Computed values

Compound  Space group  Functional  Calculated band gap by G0W0, before the exciton [eV]
BSe2  P21/c  G₀W₀@r2SCAN, before the exciton  3.22
monoclinic aluminum niobate  -  G₀W₀@r2SCAN, before the exciton  5.93
HgZn2S3  Fdd2  G₀W₀@r2SCAN, before the exciton  2.31
Ga2Si2O7  C2/c, monoclinic  G₀W₀@r2SCAN, before the exciton  7.30
La2MoO6  P212121, orthorhombic  G₀W₀@r2SCAN, before the exciton  4.36
Mg2HgZn2Se5  I-4m2, tetragonal  G₀W₀@r2SCAN, before the exciton  2.23
brownmillerite Sr2In2O5  Ima2  G₀W₀@r2SCAN, before the exciton  2.91
HfTiO4 (hafnium titanate)  P21212, orthorhombic  G₀W₀@r2SCAN, before the exciton  4.53
Sc2Ti2O7  Fd-3m, cubic  G₀W₀@r2SCAN, before the exciton  4.15
Sc2TiO5  Cmcm, orthorhombic  G₀W₀@r2SCAN, before the exciton  5.40
kyanite (Al2SiO5)  P-1, triclinic  G₀W₀@r2SCAN, before the exciton  9.33
BaSr4O5  C2/m  G₀W₀@r2SCAN, before the exciton  5.12
Sn2O3  R-3  G₀W₀@r2SCAN, before the exciton  4.43
Hg2CdZnS4  I-42m, tetragonal  G₀W₀@r2SCAN, before the exciton  1.46
α-strontium metasilicate  C2/c, monoclinic  G₀W₀@r2SCAN, before the exciton  7.83
wolframite InTaO4  P2/c  G₀W₀@r2SCAN, before the exciton  5.73
Li2CaGeO4 (lithium calcium germanate)  I-42m, tetragonal  G₀W₀@r2SCAN, before the exciton  7.38